Calculated properties

Calculations on Cd₂MgS₆Zn₃ in P3m1, trigonal (P3m1-ordered, unlike-pair fraction 7%) with GGA-PBEsol yield a ΔE relative to the P3m1 ordered structure (14% unlike pairs) of -0.662 meV/atom.